Simulation summary

| compound | space group | system | method | volume [Å³/atom] |
|---|---|---|---|---|
| SrAl2HfO6 | Imm2, No. 44 | biaxially strained by +1% in the (100) plane | DFT (PBE) | 11 |